Computed values

zirconium nitride (Fm-3m, No. 225), sheared along [1-10] on the (110) plane with hydrostatic pressure held at 4 GPa, remaining stresses relaxed, stress and strain referenced to the hydrostatically compressed crystal / RPBE (remark: not checked against measurements; in r2SCAN an instability sets in before the peak) / ideal shear strength (first peak of the true stress): 25.0 GPa / engineering shear strain at the peak stress: 17.5 %
titanium disilicide (Cmcm, No. 63), C49 structure, axes a < c < b, shear on (010) along [100], all other stresses relaxed / RPBE (remark: the same calculation in r2SCAN missed its lab check; in r2SCAN an instability sets in before the peak) / ideal shear strength (first peak of the true stress): 14.8 GPa
gallium antimonide (F-43m, No. 216), under (110)[001] shear, all other stress components relaxed / PBEsol (remark: the same calculation in r2SCAN missed its lab check) / ideal shear strength (first peak of the true stress): 7.77 GPa
aluminum nitride (P6_3mc, No. 186), ordered alloy formed by replacing 1 out of every 8 Al atoms with B, B4 parent lattice, cell formula Al7BN8, cell symmetry P3m1, total charge 0, shear plane (10-10), shear direction [-12-10], all other stresses zero / RPBE (remark: not checked against measurements; the structure may change to another form before the highest stress; earlier instabilities weren't tested; the guest probably rearranges at a first, lower peak) / ideal shear strength (a later, higher peak of the true stress): 14.7 GPa
indium arsenide (F-43m, No. 216), under (110)[1-10] shear, all other stress components relaxed / r2SCAN (remark: this method missed its lab check; another distortion may set in much earlier) / ideal shear strength (first peak of the true stress): 4.66 GPa / ratio of the ideal strength to the shear modulus: 0.248
copper(I) iodide (F-43m, No. 216), under (111)[-1-12] shear, all other stress components relaxed / PBEsol (remark: the same calculation in r2SCAN missed its lab check) / ideal shear strength (first peak of the true stress): 4.66 GPa
BP (F-43m), in shear on (111) along [-1-12], other stresses relaxed / r2SCAN (remark: this method missed its lab check) / ideal shear strength (first peak of the true stress): 40.5 GPa / ratio of the ideal strength to the shear modulus: 0.254
indium phosphide (F-43m, No. 216), ordered alloy formed by replacing 1 out of every 8 In atoms with Ge, cell formula In7GeP8, SG F-43m, charge 0, shear plane (111), shear direction [11-2], other σij = 0 / PBEsol (remark: not checked against measurements; earlier instabilities weren't tested) / ideal shear strength (first peak of the true stress): 3.10 GPa / engineering shear strain at the peak stress: 31.5 % / change in the ideal shear strength from the pure host's: -22.1 %
niobium trialuminide (I4/mmm, No. 139), D0₂₂, ideal shear in the (001)[010] system, relaxed (other stresses zero) / r2SCAN (remark: this method missed its lab check; in r2SCAN an instability sets in before the peak) / ideal shear strength (first peak of the true stress): 21.3 GPa / ratio of the ideal strength to the shear modulus: 0.183
ruthenium monosilicide (Pm-3m, No. 221), under (110)[1-10] shear, all other stress components relaxed / PBEsol (remark: the same calculation in r2SCAN missed its lab check; in r2SCAN an instability sets in before the peak) / ideal shear strength (first peak of the true stress): 20.4 GPa
BaF2 (Fm-3m), fluorite-type structure, in shear on (001) along [100], other stresses relaxed / PBEsol (remark: the same calculation in r2SCAN missed its lab check; in r2SCAN an instability sets in before the peak) / ideal shear strength (first peak of the true stress): 7.79 GPa
calcium oxide (Fm-3m, No. 225), under (111)[11-2] shear, all other stress components relaxed / HSE06 on r2SCAN geometries (remark: the same calculation in r2SCAN missed its lab check; in r2SCAN an instability sets in before the peak) / ideal shear strength (estimated at r2SCAN's peak strain): 21.2 GPa